Simulation summary

According to r2SCAN on r2SCAN+rVV10 geometries, an unsupported w-GaN(0001) film (P6_3mc, 6 cation layers) (2×2 cell, with 1 × (NH2⁻ added on the positive face and H⁺ added on the negative face) per 35 Å² cell) (remark: not checked against measurements; unsure, as the film's gap is nearly or fully closed in r2SCAN+rVV10; without spin, though a triplet is lower in r2SCAN+rVV10; it may have no barrier to the lower form; sensitive to the arrangement of H; only metastable) has a vacuum level offset ΔE_vac (positive polar face minus negative polar face) of -2.57 eV. At the DFT (r2SCAN) level, a Pt_{Ni} center in Ni2Al3 intermetallic (space group P-3m1) shows a Pt Bader charge of -3.80 e, a magnetic moment on the Pt atom of 0 Bohr magnetons, an Ω_rel of 7.0 Å^3, a shortest platinum-aluminum distance of 2.46 Å and a shortest platinum-nickel distance of 2.77 Å. At the PBEsol on HSE06 geometries level, a Ru_{Sn} center in rutile tin(IV) oxide (charge 0, spin 1, about D2h symmetry, nucleus: Sn with 6 O at 2.06 to 2.07 Å, 3.7 Å from the atom with the most spin, mean of 4 alike) shows a net unpaired spin inside the atomic Voronoi polyhedron of 0.001 electrons. At the HSE06 on r2SCAN geometries level, a Zn atom (bonded to 3 O and 1 H; to 4 O without the defect; 1.67 Å from the defect) at an O vacancy holding one H (charge -1; as H on metal; the missing O was bonded to 1 In, 1 Ga and 1 Zn; nearest metals Zn at 1.7 Å, Ga at 1.9 Å, In at 2.6 Å, Ga at 3.0 Å and Ga at 3.4 Å) in amorphous In-Ga-Zn-O (In:Ga:Zn = 1:2:1) (remark: such values missed their lab check; a learned potential made the glass; it may ionize in a larger cell; metals trap two of the electrons, and in HSE06 such forms are almost never as stable as charge +1) shows a C_Q(⁶⁷Zn) of -11.5 MHz. At the rev-vdW-DF2//r2SCAN+rVV10 level, the removal of one surface atom as Mo(g) on initially bare Mo(211), after adsorbing 4.1 S per nm² (0.97 nm² cell) (remark: not checked against measurements; an upper bound; r2SCAN+rVV10's magnetism here may be an artefact) shows an energy required for removal at the least strongly held site found, any ligands being taken from the surface of 7.55 eV. At the harmonic transition-state theory on rev-vdW-DF2 level, the reaction TiI4* → TiI3* + I* on Al-terminated Al3Ti(110) precovered with 17.1 Al per nm² (1.4 nm² cell) (remark: this method missed its lab check on clean surfaces' barriers; the saddle has no imaginary mode on a rigid slab; may be too fast, as any rise to the separated fragments isn't counted) shows a log10 of the reaction probability per gas-surface collision at 300 °C of 0.0. According to hybrid DFT (HSE06), Ga vacancy point defect near the junction of GaN(0001) and Al0.5Ga0.5N lattice-coherent with it in the plane (6.2 Å into the GaN from interface 1, the Ga face, (0001), of GaN against Al0.5Ga0.5N, at a site bonded to 4 N) (remark: one site in one model; the defect moves or rebonds away from this site; this method missed its lab check) has an isotropic N-14 hyperfine coupling constant of the atom with the largest spin density, charge state +4 of 62.3 MHz. According to HSE06 on r2SCAN geometries, an O atom (bonded to 4 In; 2.56 Å from the defect) at an O vacancy with one H 3.2 Å away (charge -1; as H on metal; the missing O was bonded to 1 In and 2 Ga; the metals nearest to the vacant site are In at 1.7 Å, Ga at 1.7 Å, Ga at 2.2 Å, Ga at 2.6 Å and Ga at 3.5 Å) in amorphous oxide of In and Ga in the atomic ratio 1:1 (remark: such values missed their lab check; a learned potential made the glass; metals trap two of the electrons, and in HSE06 such forms are almost never as stable as charge +1; includes a lasting rearrangement of the glass) has a ¹⁷O C_Q of -2.04 MHz.